According to r²SCAN+rVV10 with HSE06 band edges, LaMg(110) (Pm-3m)/InN(11-20) (P6₃mc) (remark: this method failed a lab check: a barrier's change between two metals on one substrate) has a Schottky barrier height for electrons of -0.80 eV and a Schottky barrier height for holes of 1.49 eV.

At the r²SCAN+rVV10 with HSE06 band edges level, TiGe₂(111) (Fddd)/HgCdTe₂(100) (P-4m2) [zincblende (110)] (remark: this method failed a lab check: a barrier's change between two metals on one substrate) shows a Schottky barrier height for electrons of -0.11 eV and a Schottky barrier height for holes of 0.54 eV.

According to r²SCAN with HSE06 band edges, the NbO/AlGaAs₂(001) contact (remark: this method failed its lab check) has a Schottky barrier height for electrons of 1.03 eV and a Schottky barrier height for holes of 0.71 eV.

At the r²SCAN+rVV10 with HSE06 band edges level, YMg(110) (Pm-3m)/MgAs₄(103) (P4₁2₁2) (remark: this method failed a lab check: a barrier's change between two metals on one substrate) shows a Schottky barrier height for electrons of 0.56 eV and a Schottky barrier height for holes of 0.84 eV.

According to r²SCAN with HSE06 band edges, the TiRe/O-terminated diamond(111) contact (remark: this method failed its lab check) has a Schottky barrier height for electrons of 3.73 eV and a Schottky barrier height for holes of 1.56 eV.

According to r²SCAN with hybrid band edges, amorphous Be0.8Y0.2O1.1 on GaAs (remark: a learned potential made the glass; this method failed its lab check) has a conduction band offset (barrier for electrons) of 2.821 eV and a valence band offset (barrier for holes) of 3.172 eV.

According to r²SCAN+rVV10 with HSE06 band edges, the CuZn(110)/scheelite-structured SrMoO₄(001) interface has a Schottky barrier height for electrons of 0.81 eV.

According to r²SCAN with HSE06 band edges, the Ir₂Si/ZnTe(001) contact (remark: this method failed its lab check) has a Schottky barrier height for electrons of 1.06 eV and a Schottky barrier height for holes of 0.90 eV.

According to r²SCAN+rVV10 with HSE06 band edges, the Ag(100)/single-layer PdSe₂ junction (remark: this method failed a lab check: a barrier's change between two contacts, against spectra) has a Schottky barrier height for electrons of 0.647 eV and a Schottky barrier height for holes of 1.598 eV.

According to r²SCAN, Si(001)/TiSi(101) heterointerface with B atoms occupying Si sites (1.69×10¹⁴ per cm²) (remark: a lone dopant may differ; an idealized interface; this method failed its lab check) has a Schottky barrier height for electrons of 0.47 eV and a p-type Schottky barrier height of 0.31 eV.

At the r²SCAN with HSE06 band edges level, Ag on c-BN(001) (remark: this method failed its lab check) shows a Schottky barrier height for electrons of 2.15 eV and a Schottky barrier height for holes of 3.63 eV.

According to r²SCAN with HSE06 band edges, α-FeSi2 on GaP(001) (remark: this method failed a lab check: a barrier's change between two contacts on one III–V crystal; this method failed a lab check: a barrier's change between two nitrides or other such compounds on Si or Ge) has a Schottky barrier height for electrons of 1.01 eV and a Schottky barrier height for holes of 1.23 eV.

According to r²SCAN+rVV10 with HSE06 band edges, the Ni(111)/GeO₂(0001) (quartz type) interface has a Schottky barrier height for electrons of 0.60 eV.

According to r²SCAN+rVV10 with HSE06 band edges, Ni₃P(110) (I-4)/Cu₂O(110) (Pn-3m) (remark: this method failed a lab check: a barrier's change between two metals on one substrate) has a Schottky barrier height for electrons of 1.05 eV and a Schottky barrier height for holes of 0.90 eV.

According to r²SCAN+rVV10 with HSE06 band edges, MoSi₂(001) (I4/mmm)/SiO₂(001) (P4₁2₁2) (remark: this method failed a lab check: a barrier's change between two metals on one substrate) has a Schottky barrier height for electrons of 3.37 eV and a Schottky barrier height for holes of 4.18 eV.

According to r²SCAN with HSE06 band edges, PdSb2 on 4H-SiC(0001) (remark: this method failed its lab check) has a Schottky barrier height for electrons of 1.57 eV and a Schottky barrier height for holes of 1.57 eV.

According to r²SCAN with HSE06 band edges, the LaIr₂/4H-SiC(0001) contact (remark: this method failed its lab check) has a Schottky barrier height for electrons of 1.71 eV and a Schottky barrier height for holes of 1.43 eV.

At the r²SCAN+rVV10 with HSE06 band edges level, Ti₃AlC₂(0001) (P6₃/mmc)/LaYO₃(110) (Pnma) (remark: this method failed a lab check: a barrier's change between two metals on one substrate) shows a Schottky barrier height for electrons of 1.78 eV and a Schottky barrier height for holes of 4.57 eV.

When Ir on ZnO is measured, the Schottky barrier for electrons is 0.54 eV ((000-1) face, low defect density, no plasma clean, ideality factor 1.66, I-V). At the r²SCAN with HSE06 band edges level, the Ir/ZnO(000-1) contact (remark: this method failed its lab check) shows a Schottky barrier height for electrons of -0.19 eV and a Schottky barrier height for holes of 2.69 eV.

At the r²SCAN with HSE06 band edges level, the IrSi/Si(100) contact, with Au segregation (remark: this method failed its lab check) shows a Schottky barrier height for electrons of 0.67 eV and a Schottky barrier height for holes of 0.45 eV.

According to r²SCAN+rVV10 with HSE06 band edges, P63/mmc Tc(10-11) on Cmcm BaCu4S3(010) (remark: this method failed a lab check: a barrier's change between two metals on one substrate) has a Schottky barrier height for electrons of 0.12 eV and a Schottky barrier height for holes of 0.75 eV.

According to r²SCAN with hybrid band edges, the amorphous ScO₁.₂₉N₀.₁₄/GaN interface (remark: a learned potential made the glass; this method failed a lab check: barrier for electrons) has a conduction band offset (barrier for electrons) of 1.658 eV.

At the r²SCAN+rVV10 with HSE06 band edges level, the CoSi₂(111)/single-layer MoS₂ junction (remark: this method failed a lab check: a barrier's change between two contacts, against spectra) shows a Schottky barrier height for electrons of 0.987 eV and a Schottky barrier height for holes of 1.09 eV.

According to r²SCAN with HSE06 band edges, the TiCu/c-BN(001) contact (remark: this method failed its lab check) has a Schottky barrier height for electrons of 3.23 eV and a Schottky barrier height for holes of 2.55 eV.